{"formula": "c-boron nitride", "case": "S_N-H_i associate, charge +1, spin 1/2, about Cs symmetry, nucleus: B with 3 N at 1.52 to 1.54 Å and 1 S at 1.78 Å, 2.57 Å from the atom with the most spin", "xc": "HSE06", "remark": "this charge is never the stable one", "¹¹B quadrupolar coupling constant CQ [MHz]": 0.95, "asymmetry of the EFG tensor": 0.31, "atomic spin population (Voronoi partitioning) [electrons]": 0.031, "s-orbital spin population in the atom's PAW sphere [electrons]": 0.004, "l = 1 component of the spin population in the atom's PAW sphere [electrons]": 0.010}